Calculated properties

Crystal  Theory  Remark  Result
Ni67Ta17La16 metallic glass  r²SCAN  a learned potential made the glass  mass density ρm 9.854 g/cc; average CN 11.4; mean bond distance 2.749 angstrom; formation energy relative to the pure elements -0.147 eV/atom
amorphous Zr58Si23Ti19 oxide  r²SCAN  a learned potential made the glass  static dielectric constant 17.3